| compound | space group | system | theory | result | measured |
|---|---|---|---|---|---|
| As2Ba4S | Fd-3m | at the lattice parameters of Ba4P2S | PBEsol | ν (Hill average) 0.451 | - |
| AlNiTcTi | F-43m | - | r2SCAN | ν (Hill average) 0.267; polycrystalline longitudinal elastic wave velocity v_l 6.895 km s⁻¹; transverse wave speed c_T in a polycrystalline solid 3.887 km s⁻¹; Debye temperature from elastic constants 541.6 K | - |
| Cu3Li | Pm-3m | at the lattice parameters of AuCu3 | rev-vdW-DF2 | ν (Hill average) 0.293; polycrystalline longitudinal elastic wave velocity v_l 3.775 km s⁻¹; transverse wave speed c_T in a polycrystalline solid 2.041 km s⁻¹; Debye temperature from elastic constants 286.8 K | - |
| pyrite-type silica | - | - | LDA | ν (Hill average) 0.213; polycrystalline longitudinal elastic wave velocity v_l 11.99 km s⁻¹; transverse wave speed c_T in a polycrystalline solid 7.240 km s⁻¹; Debye temperature from elastic constants 1234 K | SiO2 (amorphous): Poisson's ratio = 0.17, longitudinal speed of sound = 5.95 km/s (isotropic glass), transverse speed of sound = 3.76 km/s, Debye temperature = 495 K (from elastic constants) |
| PbSc4Te3 | Pm-3m | - | PBEsol | ν (Hill average) 0.284; polycrystalline longitudinal elastic wave velocity v_l 4.248 km s⁻¹; transverse wave speed c_T in a polycrystalline solid 2.334 km s⁻¹; Debye temperature from elastic constants 265.8 K | - |
| NaCaP | F-43m | - | LDA | ν (Hill average) 0.248; polycrystalline longitudinal elastic wave velocity v_l 6.035 km s⁻¹; transverse wave speed c_T in a polycrystalline solid 3.492 km s⁻¹; Debye temperature from elastic constants 399.0 K | - |
| TeTi7 | Fm-3m | - | PBEsol | ν (Hill average) 0.349 | - |
| Mo6RhPd | Pm-3 | - | PBEsol | ν (Hill average) 0.353; polycrystalline longitudinal elastic wave velocity v_l 6.050 km s⁻¹; transverse wave speed c_T in a polycrystalline solid 2.881 km s⁻¹; Debye temperature from elastic constants 391.0 K | - |
| L12-ordered AgCu3 | - | - | rev-vdW-DF2 | ν (Hill average) 0.349; polycrystalline longitudinal elastic wave velocity v_l 4.516 km s⁻¹; transverse wave speed c_T in a polycrystalline solid 2.173 km s⁻¹; Debye temperature from elastic constants 308.1 K | - |
| FeO6Sr2Y | Fm-3m | - | HSE06 | ν (Hill average) 0.295; polycrystalline longitudinal elastic wave velocity v_l 6.798 km s⁻¹; transverse wave speed c_T in a polycrystalline solid 3.667 km s⁻¹; Debye temperature from elastic constants 519.2 K | - |
| antifluorite rubidium oxide | - | - | PBEsol | ν (Hill average) 0.337; polycrystalline longitudinal elastic wave velocity v_l 3.135 km s⁻¹; transverse wave speed c_T in a polycrystalline solid 1.555 km s⁻¹; Debye temperature from elastic constants 177.6 K | - |
| Cs2ThI6 | Fm-3m | - | PBEsol | ν (Hill average) 0.287; polycrystalline longitudinal elastic wave velocity v_l 1.843 km s⁻¹; transverse wave speed c_T in a polycrystalline solid 1.007 km s⁻¹; Debye temperature from elastic constants 92.84 K | - |
| KBaBi | F-43m | - | r2SCAN | ν (Hill average) 0.285; polycrystalline longitudinal elastic wave velocity v_l 2.670 km s⁻¹; transverse wave speed c_T in a polycrystalline solid 1.463 km s⁻¹; Debye temperature from elastic constants 132.8 K | - |
| AlHf7N2 | Fm-3m | at the lattice parameters of Ti7AlN2 | BEEF-vdW | ν (Hill average) 0.325; polycrystalline longitudinal elastic wave velocity v_l 5.832 km s⁻¹; transverse wave speed c_T in a polycrystalline solid 2.967 km s⁻¹; Debye temperature from elastic constants 407.6 K | - |
| MnPtPd2 | P4/mmm | - | PBEsol | ν (Hill average) 0.322; polycrystalline longitudinal elastic wave velocity v_l 4.799 km s⁻¹; transverse wave speed c_T in a polycrystalline solid 2.460 km s⁻¹; Debye temperature from elastic constants 338.1 K | - |
| CsCrSe2 | R-3m | - | WC | ν (Hill average) 0.256; polycrystalline longitudinal elastic wave velocity v_l 3.928 km s⁻¹; transverse wave speed c_T in a polycrystalline solid 2.249 km s⁻¹; Debye temperature from elastic constants 253.5 K | - |